{"formula": "La-Sc-In compound La2ScIn", "sg": "P2_1/m", "xc": "r2SCAN", "abs(CQ) for In [MHz]": 86.6, "highest nuclear quadrupole resonance frequency of indium [MHz]": 14.1}
{"formula": "indium gallium iodide (In4GaI5)", "sg": "I4/m", "xc": "r2SCAN+rVV10", "abs(CQ) for Ga [MHz]": 7.25, "highest nuclear quadrupole resonance frequency of gallium [MHz]": 3.62}
{"formula": "magnesium palladium gallium silicide (Mg2Pd5GaSi2)", "sg": "P4/mbm", "xc": "r2SCAN", "abs(CQ) for Ga [MHz]": 3.94, "highest nuclear quadrupole resonance frequency of gallium [MHz]": 1.97, "principal component of the electric field gradient at the silicon site [×10²¹ V/m²]": -1.07, "asymmetry parameter η of the Si EFG tensor": 0.07}
{"formula": "nickel zinc boride (Ni5Zn2B2)", "sg": "Cmce", "xc": "r2SCAN", "abs(CQ) for B [MHz]": 0.082, "highest nuclear quadrupole resonance frequency of boron [MHz]": 0.044}
{"formula": "tantalum gallium silicide (Ta4GaSi)", "sg": "P4/mcc", "xc": "r2SCAN", "abs(CQ) for Ga [MHz]": 28.2, "highest nuclear quadrupole resonance frequency of gallium [MHz]": 14.1, "principal component of the electric field gradient at the silicon site [×10²¹ V/m²]": 4.21, "asymmetry parameter η of the Si EFG tensor": 0.00}
{"formula": "LaRhPd2Ga4", "sg": "R-3m", "xc": "r2SCAN", "abs(CQ) for Pd [MHz]": 23.7, "highest nuclear quadrupole resonance frequency of palladium [MHz]": 7.11}
{"formula": "apatite-type NaSr3Y(PO4)3F", "sg": "P-3", "xc": "r2SCAN", "abs(CQ) for Sr [MHz]": 37.2, "highest nuclear quadrupole resonance frequency of strontium [MHz]": 6.12, "principal component of the electric field gradient at the yttrium site [×10²¹ V/m²]": -3.35, "asymmetry parameter η of the Y EFG tensor": 0.00, "principal component of the electric field gradient at the phosphorus site [×10²¹ V/m²]": 0.99, "asymmetry parameter η of the P EFG tensor": 0.75}
{"formula": "SrCu2BSe4", "sg": "I-42m", "xc": "r2SCAN", "abs(CQ) for Cu [MHz]": 6.04, "highest nuclear quadrupole resonance frequency of copper [MHz]": 3.02, "principal component of the electric field gradient at the boron site [×10²¹ V/m²]": 0.15, "asymmetry parameter η of the B EFG tensor": 0.00, "abs(CQ) for B [MHz]": 0.148, "highest nuclear quadrupole resonance frequency of boron [MHz]": 0.074}
{"formula": "Ta2FeCoIr2Zn2", "sg": "P-4m2", "xc": "r2SCAN", "abs(CQ) for Zn [MHz]": 1.07, "highest nuclear quadrupole resonance frequency of zinc [MHz]": 0.309}
{"formula": "zirconium nickel phosphide (ZrNi4P2)", "sg": "P4_2/mnm", "xc": "r2SCAN", "abs(CQ) for Ni [MHz]": 8.48, "highest nuclear quadrupole resonance frequency of nickel [MHz]": 4.53, "principal component of the electric field gradient at the phosphorus site [×10²¹ V/m²]": 1.30, "asymmetry parameter η of the P EFG tensor": 0.46}
{"formula": "ThCr2Si2-type RbCo2Se2", "xc": "r2SCAN", "abs(CQ) for Co [MHz]": 89.4, "highest nuclear quadrupole resonance frequency of cobalt [MHz]": 18.8, "principal component of the electric field gradient at the selenium site [×10²¹ V/m²]": -8.63, "asymmetry parameter η of the Se EFG tensor": 0.91}
{"formula": "hafnium zirconium cobalt boride (HfZrCo4B4)", "sg": "P4/mmm", "xc": "r2SCAN", "abs(CQ) for Zr [MHz]": 30.1, "highest nuclear quadrupole resonance frequency of zirconium [MHz]": 9.03, "principal component of the electric field gradient at the cobalt site [×10²¹ V/m²]": 0.93, "asymmetry parameter η of the Co EFG tensor": 0.07, "abs(CQ) for Co [MHz]": 9.46, "highest nuclear quadrupole resonance frequency of cobalt [MHz]": 2.03}
{"formula": "Zn-In-Ga compound Zn2InGa", "sg": "Cmcm", "xc": "r2SCAN", "abs(CQ) for In [MHz]": 64.9, "highest nuclear quadrupole resonance frequency of indium [MHz]": 10.0, "principal component of the electric field gradient at the gallium site [×10²¹ V/m²]": -3.32, "asymmetry parameter η of the Ga EFG tensor": 0.74, "abs(CQ) for Ga [MHz]": 13.7, "highest nuclear quadrupole resonance frequency of gallium [MHz]": 7.47}
{"formula": "barium praseodymium scandium oxide (BaPr2Sc2O7)", "sg": "P4_2/mnm", "xc": "r2SCAN", "abs(CQ) for Sc [MHz]": 12.7, "highest nuclear quadrupole resonance frequency of scandium [MHz]": 2.68}
{"formula": "Hf3NiIr2ZnAl2", "sg": "Amm2", "xc": "r2SCAN", "abs(CQ) for Zn [MHz]": 7.00, "highest nuclear quadrupole resonance frequency of zinc [MHz]": 2.10, "principal component of the electric field gradient at the aluminum site [×10²¹ V/m²]": 0.88, "asymmetry parameter η of the Al EFG tensor": 0.47, "abs(CQ) for Al [MHz]": 3.11, "highest nuclear quadrupole resonance frequency of aluminum [MHz]": 0.898}
{"formula": "MgRhZn2", "sg": "P4/mmm", "xc": "r2SCAN", "abs(CQ) for Zn [MHz]": 11.2, "highest nuclear quadrupole resonance frequency of zinc [MHz]": 3.32}
{"formula": "potassium calcium bismuth oxide (K3Ca2BiO6)", "sg": "C2/m", "xc": "r2SCAN", "abs(CQ) for Bi [MHz]": 63.8, "highest nuclear quadrupole resonance frequency of bismuth [MHz]": 10.6}
{"formula": "Sr2ScPd3As4", "sg": "P-4m2", "xc": "r2SCAN", "abs(CQ) for Sc [MHz]": 7.65, "highest nuclear quadrupole resonance frequency of scandium [MHz]": 1.64}
{"formula": "K3B6O10Br", "sg": "R3m", "xc": "r2SCAN", "abs(CQ) for Br [MHz]": 19.3, "highest nuclear quadrupole resonance frequency of bromine [MHz]": 9.64}
{"formula": "lanthanum nickel germanide (La2Ni2Ge)", "sg": "Immm", "xc": "r2SCAN", "abs(CQ) for Ni [MHz]": 29.1, "highest nuclear quadrupole resonance frequency of nickel [MHz]": 14.6, "principal component of the electric field gradient at the germanium site [×10²¹ V/m²]": -4.43, "asymmetry parameter η of the Ge EFG tensor": 0.31, "abs(CQ) for Ge [MHz]": 21.0, "highest nuclear quadrupole resonance frequency of germanium [MHz]": 3.47}
{"formula": "C16H17NO2S", "sg": "P2_1", "xc": "r2SCAN+rVV10", "abs(CQ) for S [MHz]": 5.99, "highest nuclear quadrupole resonance frequency of sulfur [MHz]": 3.04}
{"formula": "C4H2O4N2", "sg": "P2_1/c", "xc": "r2SCAN+rVV10", "abs(CQ) for N [MHz]": 2.56, "highest nuclear quadrupole resonance frequency of nitrogen [MHz]": 2.21}
{"formula": "Gd-Au-In compound GdAuIn", "sg": "P-62m", "xc": "r2SCAN", "abs(CQ) for In [MHz]": 107, "highest nuclear quadrupole resonance frequency of indium [MHz]": 17.8}
{"formula": "Ti-Mo-Ga compound Ti8MoGa2", "sg": "Immm", "xc": "r2SCAN", "abs(CQ) for Ga [MHz]": 8.71, "highest nuclear quadrupole resonance frequency of gallium [MHz]": 4.74}